Computed values

crystal; symmetry; functional; hole effective mass along the c axis [m₀]; effective mass of holes in the b direction [m₀]; hole effective mass along the a axis [m₀]
FrCuO; Cmcm, No. 63; r2SCAN+rVV10; 0.29; 6.4; 8.0